Calculated properties

| Compound | Symmetry | Case | Theory | Remark | Apparent Hall density at T = 295 K based on the magnitude of the average R_H [×10²² cm⁻³] | Hall mobility per nm of mean free path at 295 K [cm²/(V s)] |
|---|---|---|---|---|---|---|
| SnTi2C MAX phase | - | r2SCAN structure | LAK + Boltzmann transport with a constant mean free path | the same calculation in r2SCAN missed its lab check; so anisotropic that a polycrystal's value can lie far from the mean | 4.59 | 1.05 |
| GaCuZr | P6_3/mmc, no. 194 | r2SCAN structure | r2SCAN with spin–orbit coupling + Boltzmann transport with a constant mean free path | the same calculation in r2SCAN missed its lab check; the lattice has imaginary phonons at 295 K in one or more functionals | 3.18 | 1.80 |
| Sn6NiLu2 | Cmmm, no. 65 | r2SCAN structure, axes a < c < b | HSE06 + Boltzmann transport with a constant mean free path | the same calculation in r2SCAN missed its lab check; so anisotropic that a polycrystal's value can lie far from the mean | 1.77 | 1.89 |
| RuHfSi | P-62m, no. 189 | r2SCAN structure | PBEsol + Boltzmann transport with a constant mean free path | the same calculation in r2SCAN missed its lab check; so anisotropic that a polycrystal's value can lie far from the mean | 1.66 | 2.46 |
| Sn4Pt | Ccce, no. 68 | r2SCAN structure, axes c < a < b | LAK + Boltzmann transport with a constant mean free path | the same calculation in r2SCAN missed its lab check | 1.17 | 1.87 |
| InLa2Si2 | Pbam, no. 55 | r2SCAN structure, axes c < a < b | HSE06 + Boltzmann transport with a constant mean free path | the same calculation in r2SCAN missed its lab check; so anisotropic that a polycrystal's value can lie far from the mean | 0.569 | 3.35 |
| PdLi3 | Fm-3m, no. 225 | r2SCAN structure | LAK + Boltzmann transport with a constant mean free path | the same calculation in r2SCAN missed its lab check | 2.30 | 2.04 |
| BiNi2Y5 | I4/mcm, no. 140 | r2SCAN structure | LAK + Boltzmann transport with a constant mean free path | the same calculation in r2SCAN missed its lab check | 3.91 | 0.529 |
| Ca4Ni4Ge3 | Cmcm | r2SCAN structure, axes a < b < c | HSE06 + Boltzmann transport with a constant mean free path | the same calculation in r2SCAN missed its lab check; so anisotropic that a polycrystal's value can lie far from the mean | 0.399 | 7.04 |
| B2 AlNi | - | r2SCAN structure | HSE06 + Boltzmann transport with a constant mean free path | the same calculation in r2SCAN missed its lab check | 10.8 | 0.796 |
| BiZr | Cmcm, no. 63 | r2SCAN structure, axes a < b < c | LAK + Boltzmann transport with a constant mean free path | the same calculation in r2SCAN missed its lab check | 1.27 | 1.61 |
| B2 AuY | - | r2SCAN structure | PBEsol + Boltzmann transport with a constant mean free path | the same calculation in r2SCAN missed its lab check | 7.27 | 0.701 |
| Ga13Nb5 | Cmmm, no. 65 | r2SCAN structure, axes c < a < b | r2SCAN with spin–orbit coupling + Boltzmann transport with a constant mean free path | the same calculation in r2SCAN missed its lab check; so anisotropic that a polycrystal's value can lie far from the mean | 0.829 | 2.62 |
| Au2PbP2 | Cmcm | r2SCAN structure, axes a < c < b | r2SCAN with spin–orbit coupling + Boltzmann transport with a constant mean free path | the same calculation in r2SCAN missed its lab check | 6.03 | 0.555 |
| B32 CdLi | - | r2SCAN structure | r2SCAN with spin–orbit coupling + Boltzmann transport with a constant mean free path | the same calculation in r2SCAN missed its lab check | 9.32 | 0.658 |
| FeB-type TiSi | Pnma | r2SCAN structure, axes b < c < a | LAK + Boltzmann transport with a constant mean free path | the same calculation in r2SCAN missed its lab check | 0.613 | 3.20 |
| SnPtLu | P-62m, no. 189 | r2SCAN structure | r2SCAN with spin–orbit coupling + Boltzmann transport with a constant mean free path | the same calculation in r2SCAN missed its lab check; so anisotropic that a polycrystal's value can lie far from the mean | 0.494 | 4.67 |
| Re3P4 | C2/m | r2SCAN structure, axes b < c < a | HSE06 + Boltzmann transport with a constant mean free path | the same calculation in r2SCAN missed its lab check; the mean Hall coefficient's sign depends on the scattering that is assumed; so anisotropic that a polycrystal's value can lie far from the mean | 7.43 | 0.418 |
| Ni4YAs2 | P4_2/mnm, no. 136 | r2SCAN structure | LAK + Boltzmann transport with a constant mean free path | the same calculation in r2SCAN missed its lab check | 16.4 | 0.227 |
| GaAu2 | Cmc2_1, no. 36 | r2SCAN structure, axes a < c < b | PBEsol + Boltzmann transport with a constant mean free path | the same calculation in r2SCAN missed its lab check | 1.72 | 1.47 |
| PdZrSb | Pnma, no. 62 | r2SCAN structure, axes b < a < c | PBEsol + Boltzmann transport with a constant mean free path | the same calculation in r2SCAN missed its lab check | 0.920 | 2.45 |
| AgCa | Cmcm, no. 63 | r2SCAN structure, axes a < c < b | LAK + Boltzmann transport with a constant mean free path | the same calculation in r2SCAN missed its lab check | 16.8 | 0.281 |
| Cu2Sc | I4/mmm, no. 139 | r2SCAN structure | PBEsol + Boltzmann transport with a constant mean free path | the same calculation in r2SCAN missed its lab check | 10.6 | 0.434 |
| YZnAl | P63/mmc | r2SCAN structure | r2SCAN with spin–orbit coupling + Boltzmann transport with a constant mean free path | the same calculation in r2SCAN missed its lab check | 3.20 | 1.26 |